First-principles data

[PBEsol+DMFT] orthorhombic PdPtMn2 (space group Pmmm) (remark: not the ground state): largest local d moment surviving at long times in the paramagnet = 3.931 μB, largest instantaneous d-shell magnetic moment = 4.027 μB
[PBEsol+DMFT] orthorhombic GaCrAg2F8 (space group Cmmm): largest local d moment surviving at long times in the paramagnet = 2.942 μB, largest instantaneous d-shell magnetic moment = 3.020 μB